Calculations on SiC (P42/mnm) (-1.6% biaxial strain in the (001) plane) with PBEsol on HSE06 bands+SOC (remark: doubtful) yield an out-of-plane electron mobility at room temperature under in-plane strain of 1300 cm2/V·s, an orientation-averaged mobility of holes at room temperature of 361.7 cm2/V·s, a mean in-plane hole mobility at room temperature (plane of strain) of 465.4 cm2/V·s and an out-of-plane hole mobility at room temperature (normal to the strain plane) of 154.4 cm2/V·s. Measurements on SiC (4H, P63mc) find an electron mobility of 1000 cm²/(V s) (298 K, undoped). Measurements on unstrained SiC (4H, P63mc) find a hole mobility of 115 cm²/(V s) (298 K).

Calculations on SnSi2 (I4_1/amd) (+0.8% biaxial strain in the (110) plane) with PBEsol on HSE06 bands+SOC yield an out-of-plane electron mobility at room temperature under in-plane strain of 2281 cm2/V·s, an orientation-averaged mobility of holes at room temperature of 4953 cm2/V·s, a mean in-plane hole mobility at room temperature (plane of strain) of 4700 cm2/V·s and an out-of-plane hole mobility at room temperature (normal to the strain plane) of 5460 cm2/V·s.

With PBEsol on HSE06 bands+SOC, we obtain for Al3NPAs (Imm2) (-2% biaxial strain in the (001) plane) (remark: doubtful) an out-of-plane electron mobility at room temperature under in-plane strain of 1397 cm2/V·s.